DFT results

Compound & Space group & System & Method & Result \\
\hline
Nb4O5 & P42/nmc & - & r²SCAN+SOC & DOS within ~0.4 eV of E_F 0.292 states/eV per atom \\
Au6Ag5Ge & C2/m & - & DFT (PBEsol) & DOS within ~0.4 eV of E_F 0.286 states/eV per atom; Hill shear modulus 22.60 GPa; Young's modulus E in the Hill approximation 64.38 GPa; Poisson's ratio from the Hill-averaged bulk and shear moduli 0.424; polycrystalline longitudinal sound velocity 3.420 km s⁻¹; transverse acoustic velocity v_T in polycrystalline form 1.240 km s⁻¹ \\
Ge6C & R3m & neutral Ge vacancy (site 4 of 12), 42-atom cell & DFT (r2SCAN) & DOS within ~0.4 eV of E_F 0.187 states/eV per atom \\
Y4Ag3Zn & P4/mmm, no. 123 & Sn at the Zn position (SnZn), on 1 of 4 sublattice sites & hybrid DFT (HSE06) & DOS within ~0.4 eV of E_F 0.575 states/eV per atom \\
Y4As3Te & P63/mmc & - & DFT (r2SCAN) & DOS within ~0.4 eV of E_F 0.248 states/eV per atom \\
MgCu3Zn9 & P-1, no. 2 & neutral Mg-on-Cu antisite defect (MgCu) (next to 2 Cu and 8 Zn), 26-site supercell & DFT (PBEsol) & DOS within ~0.4 eV of E_F 0.304 states/eV per atom \\
Ti3AlC & R-3m, no. 166 & Br at the C position (BrC), on 1 of 7 sublattice sites & HSE03 & DOS within ~0.4 eV of E_F 0.620 states/eV per atom \\
Pd2Sn & Pnma & - & r²SCAN-L & DOS within ~0.4 eV of E_F 0.351 states/eV per atom \\